First-principles data

an isolated neutral Br–Rh atom pair (most stable electronic state found) was studied in scalar-relativistic r2SCAN (remark: the basis may hold a barely bound electron too tightly), where its gap from the lowest to the next electron configuration found with the atoms 0.4 Å apart equals 0.15 eV.
Within r2SCAN+rVV10, a loss peak (mostly the Si-H stretch of SiH2 bonded to two Ge; the lower in wavenumber of 2 such) in the infrared difference spectrum (after less before, reacting groups only, field normal to the surface, 20 cm-1 line width) of the step H* + H* → H2(g) (with both atoms from the first of two neighbouring top atoms that aren't dimerised (SiH-H and SiH-H); each site atom also has an outer H) on H-covered Ge(001)-2×1, with its top layer of Si (2.6 nm² surface cell) (remark: the product may have lower forms) is found to have a harmonic wavenumber of 2150 cm-1.
Within ωB97X-D3(BJ), gaseous Ir(C2H4)⁻ (singlet, anion of: (ethylene)iridium) (remark: a ground state's spin is unsure) is found to have an Ir partial atomic charge (Hirshfeld) of -0.55 e and a Hirshfeld charge on the C2H4 ligand of -0.45 e.
The reaction SiH2* → SiH* + H* (decomposition of an adsorbed fragment; the group's H moves to a surface Ge atom that is bonded to its site) bridging neighbouring atoms of two dimers in one row (Ge and Ge) on otherwise clean Si(001)-2×1, with its top layer of Ge (2.36 nm² cell) was studied in transition-state theory on HSE06-D3(BJ)//r2SCAN+rVV10 (remark: r2SCAN+rVV10 missed its lab check on barriers; the reference surface relaxed to a lower form), where its lg(k/s⁻¹) at 400 °C equals 4.2, its lg(k/s⁻¹) at 600 °C equals 6.3, its lg(k/s⁻¹) at 800 °C equals 7.6 and its lg(k/s⁻¹) at 1000 °C equals 8.5.
Within ωB97M-V//ωB97X-D3(BJ), the gas-phase dissociation ZnCl2(PMe3)⁺ (in loosely held pieces) → ZnCl(PMe3)⁺ + Cl (remark: not checked against measurements) is found to have a fragmentation energy at 0 K of 1.46 eV.
the gas-phase reaction Hf(OH)(OMe)3 → Hf(OH)(OMe)2 + OMe was studied in PBE0-D3(BJ), where its reactant Hf-O distance to the leaving group equals 1.913 Å, its total Wiberg-Mayer bond order to the dissociating ligand equals 0.97, its relaxed bond stiffness (inverse compliance) of the bond being cleaved equals 408 N/m, its Bader fragment charge of the leaving ligand before dissociation equals -0.67 e and its De (frozen fragment geometries) equals 505 kJ mol⁻¹.
Within rev-vdW-DF2, the band of the bend of OH bonded to Hf (one mode per cell) at the reacting site before the step O-H* + MoO2Cl2 → O-MoO2Cl* + HCl on HfO₂(1̄11) (monoclinic, hydroxylated, terminal OH 2.3/nm², bridging OH 2.3/nm²) (1.3 nm² surface cell) (remark: not checked against measurements) is found to have an integrated IR absorption intensity per cell, polarised along the surface normal of 21 km/mol.
Within DFT (r2SCAN), an In atom (bonded to 6 O; 3.97 Å from the defect) at an O vacancy (charge 0; the missing O was bonded to 1 In, 1 Ga and 2 Zn; nearest metals Ga at 1.5 Å, Zn at 1.5 Å, In at 2.2 Å, Zn at 2.5 Å and Zn at 3.6 Å) in amorphous InGaZnO4 (cooled at 3 K/ps) (remark: such values missed their lab check, which had only other elements; a learned potential made the glass) is found to have a ¹¹⁵In NMR quadrupolar coupling parameter C_Q of -298 MHz and a quadrupolar asymmetry parameter ηQ of 0.47.
substitutional Ti at the Sc site 0.2 Å below the Al/Sc-terminated Al₃Sc(111) surface was studied in BEEF-vdW on rescaled rev-vdW-DF2 geometries (remark: the same calculation in rev-vdW-DF2 missed its lab check on pure metals), where its Ti-for-Sc substitution energy vs. solid titanium and scandium equals 0.12 eV and its segregation energy ΔE_seg referenced to a like site 4.9 Å beneath the surface (negative values favour this site) equals -0.14 eV.
The etch step (*O)3Si(OH) + H2O(g) + H2O(g) → (*O)2Si(OH)2 + *OH + H2O(g) (H2O breaking the Si-O back bond, with a second H2O as the proton's relay) on amorphous SiO₂ surface with a coverage of 4.1 OH/nm² (Si site with initial Si-O bond lengths of 1.60, 1.63, 1.64 and 1.64 Å, cleavage of the 1.64 Å bond, 1.45 nm² surface cell) was studied in HSE06-D3(BJ)//r2SCAN+rVV10 with a CCSD(T) cluster correction (remark: r2SCAN+rVV10 missed its lab check on barriers; a higher saddle may lie on the way; one patch of a glass that a learned potential made; one site of one small amorphous model; the surface is metastable, as it has a lower form), where its activation energy from the adsorbed state equals 1.68 eV, its ETS (relative to separated reactants) equals 0.39 eV and its reverse barrier from the adsorbed products equals 1.16 eV.
Within r2SCAN ΔSCF on r2SCAN+rVV10 geometries, a C atom (bonded to H and 2 C) of intact adsorbed hexafluoroacetylacetone (enol) on β-Si₃N₄(0001) slab terminated by 6.0 NH₂ and 6.0 NH per square nanometer of surface (0.67 nm⁻² coverage) (remark: its lab check passed, but had no case like this; at best metastable, as a reacted form is lower) is found to have a C 1s core-level binding energy (CLBE, from the surface's pre-adsorption vacuum level, aligned to one measured peak) of 287.74 eV.
A surface N atom (bonded to 3 Al, and to Al of the adsorbate; 1.7 Å below the adsorbate-free surface's top heavy atom) beside the adsorbed product of the step N-H* + AlEt3 → N-AlEt2* + C2H6 on (NH₂ + H)/AlN(101̄0) (one Al-NH₂ bond per top Al, one N-H bond per top N) (1.08 nm⁻² coverage) was studied in r2SCAN on r2SCAN+rVV10 geometries (remark: the product may have lower forms), where its N Bader charge (ground state) equals -2.41 e and its N Bader charge (core-hole state, incl. hole charge) equals -1.78 e.
Y-doped, O-deficient tetragonal ZrO₂ (P42/nmc) with Y on 12.5% of cation sites and compensating vacancies on 3.12% of O sites (epitaxially strained to the (111) plane of the polar phase at -2% biaxial strain, in its own lowest-energy orientation, single Zr₂₈Y₄O₆₂ SQS) was studied in r2SCAN+rVV10, where its average transverse effective charge Z*T of Y equals 3.98 e, its average transverse effective charge Z*T of Zr equals 5.39 e and its average transverse effective charge Z*T of O equals -2.69 e.
gaseous ZnMeEt (name: ethyl(methyl)zinc) was studied in ωB97M-V without VV10//ωB97X-D3(BJ) (remark: not checked against measurements), where its isotropic static electronic polarizability equals 9.68 Å³.
gaseous NiCp(OH) (name: (cyclopentadienyl)(hydroxo)nickel) was studied in ωB97M-V//ωB97X-D3(BJ) (remark: the singlet is spin-contaminated, so the true gap is probably about twice this), where its singlet–triplet electronic energy gap (ES − ET) equals 0.51 eV.
Within HSE06+rVV10 on r2SCAN+rVV10 geometries, one Mo atom on free-standing pristine monolayer 1H-WS2 (remark: the same calculation in r2SCAN+rVV10 missed its lab check; a lower state that displaces an atom of the sheet isn't counted) is found to have a binding strength at the deepest site, measured from the isolated atom (positive if bound) of 0.79 eV.
HF on the P-dimer-terminated InP(100)-(2×2) surface with one H on each dimer (0.72 intact molecules per nm²) was studied in HSE06-D3//r2SCAN+rVV10 (remark: not checked against measurements), where its adsorption energy (negative if bound) equals -0.34 eV.
Within HSE06 at r2SCAN's lattice, a native carbon interstitial next to carbon on the silicon site (Cᵢ–C_Si) in 4H-silicon carbide (4H polytype, charge +2, Cs symmetry, local vibrational mode: the 2nd highest of 5) is found to have a harmonic wavenumber of 1193 cm-1.
orthorhombic copper disulfide (Pnnm, No. 58) was studied in DFT (PBEsol) (remark: not checked against measurements), where its a-axis Drude plasma energy squared equals 32.8 eV², its bb component of the squared intraband plasma frequency, (ħω_p,bb)² equals 20.1 eV² and its c-axis Drude plasma energy squared equals 24.2 eV².
Within optB88-vdW//r2SCAN+rVV10, RuO4 adsorbed on a full inhibitor layer of C6H6 (bound by C6H6 → C6H6*; 2.5 per nm²), less one molecule per cell, on clean Ru(0001) (surface cell area 1.57 nm²) (remark: not checked against measurements) is found to have a molecular ΔE_ads (negative for binding) of -4.37 eV.
tetragonal Li₄RhH₄ (I4/m, No. 87) (cell and coordinates from the r²SCAN meta-GGA) was studied in PBEsol + Boltzmann transport with a constant mean free path (remark: not checked against measurements), where its transverse ordinary magnetoresistance Δρ/ρ0 (three-axis mean, B × mean free path = 100 T·nm) equals 0.28 %, its transverse ordinary magnetoresistance Δρ/ρ0 (three-axis mean, B × mean free path = 1000 T·nm) equals 12 %, its longitudinal orbital MR (three-axis average, field × mean free path = 100 T nm) equals 0.17 % and its longitudinal orbital MR (three-axis average, field × mean free path = 1000 T nm) equals 6.7 %.
Within HISS, F on O's site in amorphous In-Ga-Zn oxide (In:Ga:Zn = 4:1:1) (at an O site originally bonded to Ga at 1.98 Å, Zn at 2.05 Å, In at 2.11 Å, In at 2.21 Å) (remark: a learned potential made the glass; not checked against measurements; one site in one model; may include the glass's own relaxation) is found to have a (+/-) transition level below the conduction band of -0.52 eV.
An N atom (bonded to 2 C and Si, and to Ti of the surface; one of 2 alike) of intact adsorbed SiMe2(NMe2)2 on pristine TiN(100) (0.86 nm⁻² coverage) was studied in r2SCAN ΔSCF on r2SCAN+rVV10 geometries (remark: not checked against measurements), where its initial-state part of the N 1s shift (relative to N bonded to 2 C and Si in gaseous SiMe2(NMe2)2, after adding the adsorbate-free surface's work function) equals 1.85 eV.
gaseous P(OH)2 (name: dihydroxophosphorus) was studied in binary-encounter-Bethe (BEB) theory on Hartree-Fock orbitals with an ωB97M-V threshold (remark: not checked against measurements), where its total cross section for ionization by electron impact at 50 eV equals 6.13 Å², its total cross section for ionization by electron impact at 70 eV equals 6.64 Å², its total cross section for ionization by electron impact at 100 eV equals 6.60 Å², its total cross section for ionization by electron impact at 200 eV equals 5.43 Å², its total cross section for ionization by electron impact at 500 eV equals 3.28 Å² and its total cross section for ionization by electron impact at 1000 eV equals 2.01 Å².
the aqueous conversion of [Sb(OH)(H2O)4]²⁺ (distorted square pyramidal, singlet) to [Sb(OH)(H2O)5]²⁺ (pentagonal pyramidal, singlet) (water gained or lost referenced to the liquid) was studied in r2SCAN-D4/SMD//B3LYP-D4 with no outer waters (remark: not checked against measurements), where its ΔG° at 25 °C equals -3.9 kJ mol⁻¹.
orthorhombic V₃GeN (Cmcm, No. 63) (at the r2SCAN equilibrium geometry, lattice constants ordered a < c < b) was studied in r2SCAN + SOC + Boltzmann transport with a constant mean free path (remark: the same calculation in r2SCAN missed its lab check; a lower, magnetic state may exist), where its apparent Hall density at T = 295 K based on the magnitude of the average RH equals 5.23 ×10²² cm⁻³ and its Hall mobility at 295 K divided by the mean free path in nm equals 1.00 cm²/Vs.
The hafnium vacancy (VHf) in zircon-type hafnium silicate (charge -3, spin 1/2, about Cs symmetry, nucleus: O with 1 Si at 1.63 Å and 2 Hf at 2.11 to 2.31 Å, 2.84 Å from the atom with the most spin, mean of 2 alike) was studied in r2SCAN on HSE06 geometries (remark: this charge is never the stable one), where its oxygen-17 quadrupole coupling constant (QCC) equals 2.79 MHz and its spin density integrated over the atom's Voronoi cell equals 0.023 electrons.
Within harmonic transition-state theory on RPBE//rev-vdW-DF2, SiH₂Cl₂(a) → SiHCl₂(a) + H(a) on the Si-terminated (112) face of the tetragonal polymorph of WSi₂ (remark: the reactant is unbound in this method, so this means little) is found to have a 200 °C forward rate constant, log10(k/s⁻¹) of 9.3, a 300 °C forward rate constant, log10(k/s⁻¹) of 9.7 and a 400 °C forward rate constant, log10(k/s⁻¹) of 10.0.
Within DFT (r2SCAN), a freestanding (111) thin film (t = 0.44 nm) of cubic iridium (Fm3̄m, No. 225) ([12̄1] transport, 2 ML slab, 300 K) (remark: not checked against measurements) is found to have a Sharvin conductance per width GSh/W at a Fermi-level offset of -0.2 eV of 12.4 G₀/nm, a Sharvin conductance per width GSh/W at a Fermi-level offset of -0.1 eV of 11.9 G₀/nm, a Sharvin conductance per width GSh/W at a Fermi-level offset of +0.1 eV of 12.2 G₀/nm and a Sharvin conductance per width GSh/W at a Fermi-level offset of +0.2 eV of 11.3 G₀/nm.
an isolated neutral O–I atom pair (energies in the center-of-mass system, classical scattering by the repulsive branch of the lowest state identified) was studied in scalar-relativistic ωB97M-V (remark: not checked against measurements), where its diffusion cross section at 100 eV equals 3.18 Å², its diffusion cross section at 300 eV equals 1.91 Å², its diffusion cross section at 1000 eV equals 0.922 Å² and its diffusion cross section at 3000 eV equals 0.420 Å².
Within PBE0-D3(BJ)//ωB97X-D3(BJ), the gas-phase dissociative ionization e⁻ + HfF2(NH3) → HfF2 + NH3⁺ + 2 e⁻ (remark: not checked against measurements; the spin-orbit correction may lower a closed shell slightly too much) is found to have a thermochemical threshold at 0 K of 10.95 eV.
the gas-phase dissociative ionization e⁻ + AlH3(PH3) → AlH2(PH3) + H⁺ + 2 e⁻ was studied in ωB97M-V//ωB97X-D3(BJ) (remark: not checked against measurements), where its thermochemical threshold at 0 K equals 17.12 eV.